DFT results

r²SCAN run on KYZr₂O₆ in Amm2 finished: harmonic mean of the directional hole effective masses = 1.650 mₑ